{"formula": "WGe₂ (tungsten digermanide)", "sg": "I4/mmm, tetragonal", "case": "palladium-on-tungsten substitution, site fraction 1/9", "xc": "revTPSS", "density of states N(E) averaged over approximately E_F ± 0.4 eV [states/eV per atom]": 0.257}